{"formula": "alpha-Sr2V2O7", "sg": "P-1", "xc": "r2SCAN meta-GGA", "gap slope with pressure [meV/GPa]": 23.8, "calculated gap slope with log volume [eV]": -1.33, "calculated least direct gap slope with log volume [eV]": -0.97, "hydrostatic bulk modulus [GPa]": 56.0}
{"formula": "RbK2AgBr4", "sg": "Cmcm", "xc": "r2SCAN+rVV10", "energy above hull [meV/atom]": 25, "cohesive energy [eV/atom]": 3.05, "density [g/cm³]": 3.57}
{"formula": "TaMo3BeB3", "sg": "Amm2", "xc": "r2SCAN meta-GGA", "interband ε2 (3 eV)": 15, "interband ε2 (5 eV)": 16}
{"formula": "ScAu2Zn2", "sg": "P21/m", "xc": "r2SCAN meta-GGA", "unscreened plasma energy of free electrons [eV]": 4.45, "least unscreened plasma energy over polarisations [eV]": 3.30, "lowest plasmon [eV]": 11.81, "plasmonic quality −ε1/ε2 at 633 nm": 0.42, "sunlight absorbed by an opaque piece [%]": 36, "daylight through a 10 nm film [%]": 24}
{"formula": "(N2H5)(BF4)", "sg": "C2/c", "xc": "r2SCAN + SOC", "r2SCAN gap with the coupling [eV]": 7.07}
{"formula": "Sr2Pt4GeAs3", "sg": "P-4m2", "xc": "r2SCAN meta-GGA", "interband ε2 (0.5 eV)": 62, "interband ε2 (0.75 eV)": 29, "interband ε2 (1 eV)": 28, "interband ε2 (1.25 eV)": 20, "interband ε2 (1.5 eV)": 17, "interband ε2 (2 eV)": 12}
{"formula": "Mn3Al2Si3", "sg": "P-1", "xc": "r2SCAN meta-GGA", "states at the Fermi level per eV per atom of its element (Mn 3d)": 0.59, "states at the Fermi level per eV per atom of its element (Al 3p)": 0.085, "states at the Fermi level per eV per atom of its element (Si 3p)": 0.090}
{"formula": "La2Co2Ge2N", "sg": "C2/m", "xc": "r2SCAN meta-GGA", "quadrupole coupling size (Co) [MHz]": 31.7, "highest NQR line (Co) [MHz]": 6.79, "field gradient Vzz (Ge) [×10²¹ V/m²]": 8.62, "field gradient's asymmetry (Ge)": 0.26, "quadrupole coupling size (Ge) [MHz]": 40.9, "highest NQR line (Ge) [MHz]": 6.77}
{"formula": "HfTi2IrAu2Al3", "sg": "Amm2", "xc": "r2SCAN meta-GGA", "states at the Fermi level per eV per atom of its element (Hf 5d)": 0.72, "states at the Fermi level per eV per atom of its element (Ti 3d)": 1.17, "states at the Fermi level per eV per atom of its element (Ir 5d)": 0.26, "states at the Fermi level per eV per atom of its element (Au 5d)": 0.12, "states at the Fermi level per eV per atom of its element (Al 3p)": 0.26}
{"formula": "Rb3Y3HfS8", "sg": "R-3m", "xc": "r2SCAN+rVV10", "field gradient Vzz (Hf) [×10²¹ V/m²]": 2.59, "field gradient's asymmetry (Hf)": 0.00, "quadrupole coupling size (Hf) [MHz]": 211, "highest NQR line (Hf) [MHz]": 45.3}
{"formula": "Gd2Co2I", "sg": "P-6m2", "xc": "r2SCAN meta-GGA", "nearest neighbours (Co–Co) [Å]": 2.31, "nearest neighbours (Gd–Co) [Å]": 2.94, "nearest neighbours (Gd–I) [Å]": 3.39}
{"formula": "LaYCr2C3", "sg": "Cm", "xc": "r2SCAN meta-GGA", "bulk modulus [GPa]": 132}
{"formula": "AgZnGaS3", "sg": "Cm", "xc": "r2SCAN meta-GGA", "electrons per atom (filled shells, Ga 4p)": 1.7, "electrons per atom (filled shells, S 3p)": 4.9, "band centre from the valence band top (filled shells, S 3p) [eV]": -3.44}
{"formula": "Ag3BiO3", "sg": "I41", "xc": "r2SCAN meta-GGA", "mean Bader basin volume (Ag) [Å³]": 18.4, "mean Bader basin volume (Bi) [Å³]": 19.2, "mean Bader basin volume (O) [Å³]": 12.4}
{"formula": "C18H18OSi", "sg": "P21", "xc": "r2SCAN+rVV10", "electrons per atom (filled shells, O 2p)": 4.2, "band centre from the valence band top (filled shells, O 2p) [eV]": -4.49}
{"formula": "Sr2PtZn2", "sg": "C2/m", "xc": "r2SCAN meta-GGA", "states at the Fermi level [per eV per atom]": 0.60}
{"formula": "GePS", "sg": "Pnna", "xc": "r2SCAN+rVV10", "elastic constant (C44) [GPa]": 10.9, "elastic constant (C55) [GPa]": 14.5, "elastic constant (C66) [GPa]": 58.2}
{"formula": "Y2Cu12Al5", "sg": "R-3m", "xc": "r2SCAN meta-GGA", "unscreened plasma energy of free electrons [eV]": 4.17, "least unscreened plasma energy over polarisations [eV]": 3.87, "lowest plasmon [eV]": 14.55, "plasmonic quality −ε1/ε2 at 633 nm": 0.93, "sunlight absorbed by an opaque piece [%]": 30, "daylight through a 10 nm film [%]": 35}
{"formula": "NbVW2", "sg": "F-43m", "xc": "r2SCAN meta-GGA", "states at Fermi level with spin-orbit coupling [per eV per atom]": 0.84, "cohesive energy with spin-orbit coupling [eV/atom]": 6.59}
{"formula": "ordered Sr0.25Ca0.75Pd2", "sg": "R3m", "xc": "r2SCAN meta-GGA", "mean Bader basin volume (Sr) [Å³]": 17.5, "mean Bader basin volume (Ca) [Å³]": 13.7, "mean Bader basin volume (Pd) [Å³]": 21.4}
{"formula": "U3MnSb5", "sg": "P63/mcm", "xc": "r2SCAN meta-GGA", "states at Fermi level with spin-orbit coupling [per eV per atom]": 0.64}
{"formula": "SrYIn4O8", "sg": "R3m", "xc": "r2SCAN meta-GGA", "bulk modulus [GPa]": 127}
{"formula": "Tl3Sm2TmSe6", "sg": "C2/m", "xc": "r2SCAN+rVV10", "distance to the next valence band [eV]": 1.02}
{"formula": "Y4ZnSe2", "sg": "C2/m", "xc": "r2SCAN+rVV10", "field gradient Vzz (Zn) [×10²¹ V/m²]": 8.00, "field gradient's asymmetry (Zn)": 0.67, "quadrupole coupling size (Zn) [MHz]": 23.6, "highest NQR line (Zn) [MHz]": 6.59, "field gradient Vzz (Se) [×10²¹ V/m²]": 3.30, "field gradient's asymmetry (Se)": 0.23}